The band of the bend of OH bonded to Si (mixed with the Si-O stretch of OH bonded to Si; motion of the slab's own bonds; the 4th highest in wavenumber of 6 such; one mode per cell) at the reacting site before the step Si-O-H* + HfCl4 → Si-O-HfCl3* + HCl (earlier: SiCl4 binds at O-H and loses Cl as HCl, then H2O replaces the grafted group's Cl with OH, releasing HCl (three times)) on α-cristobalite SiO2(101) with 4.9 single silanols per nm² (1.6 nm² cell) was studied in DFT-PBEsol (remark: not checked against measurements), where its infrared band strength per cell for out-of-plane polarisation equals 0.3 km/mol.